Computed values

HSE06+D3(BJ) run on InGaSSe2, isolated sheet finished: computed direct gap Eg,dir = 1.357 eV
DFT (r2SCAN) run on intermetallic Ta6WIr5 (space group No. 65) finished: electronic density of states near the Fermi level (within about 0.4 eV) = 0.856 states/eV per atom
DFT (r2SCAN) run on TbYCuInC (space group Pmmm), 1 + 1 superlattice finished: electronic density of states near the Fermi level (within about 0.4 eV) = 0.731 states/eV per atom, spin polarisation in the vicinity of the Fermi level = -14.38 %, largest single-site spin moment (m_max) = 5.931 μB
vdW-DF2 run on Mg3ZnS4 (space group P-43m) finished: cell volume per atom = 23 Å^3/atom
MACE-MPA-0 (machine-learned potential) run on intermetallic RhAl2Cu2 (space group No. 83), superlattice period 1 + 1 (remark: doubtful: it relaxed to a cell whose proportions differ from the given one's by over 8%) finished: formation energy = -0.4 eV/atom
DFT (r2SCAN) run on intermetallic Y4CdPdAg2 (space group No. 123), superlattice period 1 + 1 finished: mass density = 6.909 g/cm³, average nearest-neighbour interatomic distance = 3.114 Å, lattice parameter a = 5.106 Å, c = 7.284 Å, mean Pd–neighbor distance (8 nearest neighbors) = 3.091 Å, mean Cd–neighbor distance (8 nearest neighbors) = 3.183 Å
DFT (PBEsol) run on intermetallic W2IrPt (space group No. 10), superlattice period 2 + 2 finished: cell volume per atom = 15 Å^3/atom
DFT (PBEsol) run on strontium calcium tin oxide (Sr3Ca3Sn2O) (space group No. 156), superlattice period 1 + 1 finished: mass density = 4.148 g/cm³, average nearest-neighbour interatomic distance = 2.691 Å, lattice parameter a = 7.092 Å, c = 5.850 Å, average distance between each Ca atom and its closest neighbour = 2.377 Å, average distance between each Sr atom and its closest neighbour = 2.552 Å
DFT (r2SCAN) run on barium copper gold arsenide (Ba4CuAuAs2) (space group No. 129), superlattice period 2 + 2 finished: orientationally averaged effective hole mass (harmonic average) = 0.364 mₑ
r2SCAN+D3(BJ)-ATM run on intermetallic Au2InSn (space group No. 187), superlattice period 1 + 1 finished: cell volume per atom = 22 Å^3/atom
BEEF-vdW run on TiCo2Pt (space group P4/mmm) finished: cell volume per atom = 13 Å^3/atom
hybrid DFT (HSE06) run on NiPtGe4 (space group P2/m), 1 + 1 superlattice finished: electronic density of states near the Fermi level (within about 0.4 eV) = 0.288 states/eV per atom
MS2 run on RbBrCl2 (space group No. 166) finished: computed E_gap = 3.0 eV
MS-B86bl run on CrTi2HfC2N2 (space group No. 8), superlattice period 2 + 2 finished: electronic density of states near the Fermi level (within about 0.4 eV) = 0.219 states/eV per atom, spin polarisation in the vicinity of the Fermi level = -25.91 %, largest single-site spin moment (m_max) = 2.305 μB
DFT (r2SCAN) run on tantalum disilicide (space group No. 70) finished: Debye temperature ΘD from the average sound velocity = 511.5 K [expt.: TaSi2 (P6222): Debye temperature 465 K (calorimetric, low-temperature specific heat)]
DFT (r2SCAN) run on intermetallic Zr4FeCo (space group No. 97) finished: formation energy = -0.1 eV/atom
DFT (r2SCAN) run on intermetallic TaVIr2 (space group No. 123), superlattice period 3 + 3 finished: formation energy = -0.6 eV/atom
hybrid DFT (HSE06) run on strontium iron copper oxide (Sr2FeCuO4) (space group No. 38), superlattice period 1 + 1 (remark: doubtful: it includes the strain energy of another functional's geometry) finished: formation energy = -2.0 eV/atom
WC run on intermetallic Mg2ZnAl2 (space group No. 10) finished: electronic density of states near the Fermi level (within about 0.4 eV) = 0.407 states/eV per atom
PBEsol+DMFT run on niobium subcarbide (space group No. 164) finished: largest paramagnetic-state d-shell local moment at long times = 0.079 μB, largest instantaneous d-shell magnetic moment = 1.682 μB, mass enhancement factor = 1.078
MACE-MPA-0 (machine-learned potential) run on BaSrGa6Al2 (space group P4mm), 1 + 1 superlattice finished: G_Hill = 24.24 GPa, Young's modulus (Voigt–Reuss–Hill average) = 61.80 GPa, isotropic Poisson ratio (VRH) = 0.275, polycrystalline longitudinal sound velocity = 3.914 km s⁻¹, polycrystalline transverse sound velocity = 2.181 km s⁻¹, Debye temperature ΘD from the average sound velocity = 255.2 K
DFT (r2SCAN) run on intermetallic Cd4Ag (space group No. 87) finished: formation energy = 0.0 eV/atom
PET-OMat-S (machine-learned potential) run on Ba2Sr2Pt2AuZn (space group P-6m2), 2 + 2 superlattice finished: elastic stiffness constant C44 = 5.19 GPa, frequency of the highest optical mode at Γ in the computed cell = 147.9 cm⁻¹, isotropic Poisson ratio (VRH) = 0.354, polycrystalline longitudinal sound velocity = 2.662 km s⁻¹, polycrystalline transverse sound velocity = 1.264 km s⁻¹, Debye temperature ΘD from the average sound velocity = 126.9 K
DFT (PBEsol) run on Zr2Sc2Co3Ga (space group P4/mmm), 4 + 4 superlattice finished: formation energy = -0.4 eV/atom